compound; symmetry; system; theory; remark; result; experiment
bare ruthenium(0001); -; "reaction Ru(acac)2(CO)2 → Ru(acac)2(CO)* + CO* (Ru(acac)2(CO)2 = bis(acetylacetonato)dicarbonylruthenium) at a full inhibitor layer of (dimethylamino)trimethylsilane (bound by SiMe3(NMe2) → SiC5H14N* + ½ H2; 1.9 per nm²), less one molecule per cell,, 1.57 nm² periodic slab model"; rev-vdW-DF2//r²SCAN+rVV10; "not checked against measurements; from a constrained structure, not a true saddle; the inhibitors move aside, over an unknown barrier"; "transition-state energy (relative to the separated reactants) -2.34 eV; shift of the transition-state energy by the inhibitor (inhibited less uninhibited surface, each at its best site) 0.66 eV"; -
hexafluorobutadiene adsorbed on bare Ge(100), with buckled dimers (p(2×2)); -; intact molecule, surface coverage 0.78 nm^-2; r²SCAN+rVV10; -; "net Bader charge on the adsorbate -0.89 e; vacuum level shift on adsorption 0.52 eV"; -
Si–N bond cleavage in Si(NHSiH3)(NH2)2-NHSiH3 (silicon nitride cluster model) via acid hydrolysis with aqueous H3O⁺; -; plus 3 explicit H2O, etchant conc. 1 M, proceeding associatively; ωB97M-V/C-PCM//B3LYP-D4; "this method missed its lab check; in ωB97M-V/SMD it lies below a neighboring minimum, so is no barrier from that side"; "Gibbs energy of the third transition state relative to the separated reactants (3 H transfers, 25 °C) 1.5 kJ/mol; Gibbs energy of the fourth transition state relative to the separated reactants (H transfer, 25 °C) 5.4 kJ/mol"; -
InGaZnO4; P2/m; interstitial O, Ga and Zn ordered in rows, charge -1, spin 1/2, about Cs symmetry, nucleus: O with 1 Ga at 1.92 Å, 2 Zn at 1.95 to 1.96 Å and 1 O at 2.08 Å, part of the defect and with the most spin; HSE06; "this charge is never the stable one; the state is in doubt"; "isotropic ¹⁷O hyperfine coupling a -61.6 MHz; axial ¹⁷O hyperfine coupling b (A∥ = a + 2b) -81.5 MHz; quadrupole coupling eQVzz/h of ¹⁷O -6.93 MHz; field-gradient asymmetry η 0.35; net spin on the atom (in its Voronoi cell) 0.500 electrons; net s spin on the atom (in its PAW sphere) 0.011 electrons"; -
surface reaction Ir(CH2CHCH2)* + H* = Ir* + CH3CHCH2* on the (111) facet of Ir; -; -; harmonic transition-state theory on rev-vdW-DF2; "this method missed its lab check on barriers; the saddle is only one stage's, and another may be higher; DFT didn't follow the whole path"; "log10 of the forward rate constant in s⁻¹ (200 °C, per site at unit coverages) -5.5; log10 of the forward rate constant in s⁻¹ (300 °C, per site at unit coverages) -2.5; log10 of the forward rate constant in s⁻¹ (400 °C, per site at unit coverages) -0.4; log10 of the backward rate constant in s⁻¹ (300 °C, per site at unit coverages) 7.1"; -
Si-terminated CoSi2(111) (CaF2 structure) after random Cl deposition to an areal density of 4.1 atoms/nm² and a post-deposition anneal; -; average of 2 samples, as-cut top layer 0.77 Å above the next (Co) layer, surface cell area 147 Å²; r²SCAN; not checked against measurements; "fraction of reflected electrons that keep their in-plane wavevector 0.30; fraction of electrons reflected into another band 0.52"; -
gas-phase reaction Pd(dmap)2 → Pd(dmap) + dmap; -; dmap: 1-dimethylamino-2-propoxo; a collision-limit estimate on PBE0-D3(BJ); not checked against measurements; "log10 of an upper bound on the high-pressure rate constant in s⁻¹ (200 °C) -19.0; log10 of an upper bound on the high-pressure rate constant in s⁻¹ (300 °C) -11.7; log10 of an upper bound on the high-pressure rate constant in s⁻¹ (400 °C) -6.6"; -
gas-phase dissociative electron attachment e⁻ + Hf(NMe2)4 → Hf(NMe2)3⁻ + NMe2; -; -; ωB97M-V//ωB97X-D3(BJ); not checked against measurements; thermochemical threshold energy at 0 K 4.04 eV; -
reaction Al(N(CH3)2)* + H* → Al* + HN(CH3)2* on Al-terminated Al3Ta(110); -; -; RPBE//rev-vdW-DF2; a lower minimum lies just before the saddle; activation barrier from the separately adsorbed reactants 1.00 eV; -
a-In–Ga–Zn–O with cation ratio In:Ga:Zn = 10:1:1; -; "O atom (bonded to 4 In; 3.01 Å from the defect) at an O vacancy (charge +2; the missing O was bonded to 3 In; nearest metals In at 1.7 Å, In at 2.3 Å, In at 2.4 Å, In at 3.1 Å and In at 3.3 Å)"; LAK on r²SCAN geometries; "such values missed their lab check; a learned potential made the glass; includes a lasting rearrangement of the glass; the sign means little, as η is near 1"; quadrupole coupling C_Q of ¹⁷O 2.53 MHz; -
monoclinic HfO4Zr; Pc; H in an interstitial position, total spin moment of 0 μB in the +1 charge state and 1 μB in the 0 charge state; HSE06 + one-dimensional multiphonon theory; "one charge is never the lowest (negative U); from an extrapolated curve; near or past the s-wave limit, so it only shows fast capture; such values missed their lab check badly, and real capture can be far faster"; "direct multiphonon capture cross-section at 300 K (electron capture at charge +1) 1.6e-14 cm²; direct multiphonon capture cross-section at 150 K (electron capture at charge +1) 1.4e-14 cm²; direct multiphonon capture cross-section at 450 K (electron capture at charge +1) 1.9e-14 cm²; direct multiphonon capture coefficient at 300 K (electron capture at charge +1) 1.4e-07 cm³/s; activation energy of the capture cross-section near 300 K (electron capture at charge +1) 0.01 eV"; -
OH-terminated α-cristobalite SiO2(101) bearing 4.9 single Si–OH groups per square nanometer; -; "C atom (bonded to 3 H and Al; C-Al 1.96 Å) of intact adsorbed AlMe3, adsorbate coverage of 0.61 per nm²"; PBEsol ΔSCF on r²SCAN+rVV10 geometries; not checked against measurements; core-level C 1s binding-energy shift (relative to C bonded to 3 H and Al in gaseous AlMe3) -1.05 eV; -
Al(CH3)F2 on Mo(111); -; -; detailed balance with unit sticking on r²SCAN+rVV10//rev-vdW-DF2; the same calculation in rev-vdW-DF2 missed its lab check on binding energies; "log10 of the desorption rate constant in s⁻¹ (200 °C) -19.7; log10 of the desorption rate constant in s⁻¹ (300 °C) -13.2; log10 of the desorption rate constant in s⁻¹ (400 °C) -8.6"; -
free pair of neutral hafnium and bismuth atoms; -; most stable electronic state found within the spin-unrestricted approach; scalar-relativistic r²SCAN; -; "expectation value of S² (0.45 Å apart) 0.75; expectation value of S² (0.5 Å apart) 0.75; expectation value of S² (0.6 Å apart) 0.76; expectation value of S² (0.7 Å apart) 0.75; expectation value of S² (0.8 Å apart) 0.75; expectation value of S² (0.9 Å apart) 0.75"; -
rock-salt PSc; Fm-3m; -; r²SCAN; -; lattice constant a 5.318 Å; a = 5.313 Å (NaCl type, powder)
tetragonal (P4mm) PbTiO3(001) sandwiched between short-circuited Ir(001) electrodes; -; 17 cation planes thick, ending in PbO, fcc Ir strained to fit the film, abrupt single-domain model, planes counted from the interface that the polarization points away from; r²SCAN+rVV10; not checked against measurements; "mean cation Bader charge in cation plane 1 1.41 e; mean cation Bader charge in cation plane 2 2.28 e; mean cation Bader charge in cation plane 3 1.42 e; mean cation Bader charge in cation plane 4 2.28 e; mean cation Bader charge in cation plane 5 1.42 e; mean cation Bader charge in cation plane 6 2.28 e"; -